DFT results

Task: estimate the r2SCAN+D3(BJ) result for W2VS5Te [P3m1] (on the lattice of W2ZrS5Te).
Answer: average nearest-neighbor distance 2.460 Å and V-site bond length averaged over the 6 nearest neighbours 2.410 Å

Q: What does r²SCAN give for δ-VPO<sub>5</sub> (+2% [001] uniaxial strain, lateral dimensions fixed)?
A: The average nearest-neighbor distance is 1.540 Å, the shortest V–neighbor distance in the first coordination shell is 1.560 Å and the longest V bond length in the first coordination shell is 1.560 Å.

Q: What does GGA-PBEsol give for FeRh2Pt3 [Cm] (on the lattice of FeCo2Pt3)?
A: The average nearest-neighbor distance is 2.569 Å and the Rh-site bond length averaged over the 12 nearest neighbours is 2.652 Å.

Task: estimate the r²SCAN result for Ge<sub>6</sub>Se<sub>5</sub>Te [C2/m, No. 12] (+3% [100] uniaxial strain, lateral dimensions fixed).
Answer: average nearest-neighbor distance 2.639 Å, shortest Se–neighbor distance in the first coordination shell 2.515 Å and longest Se bond length in the first coordination shell 3.319 Å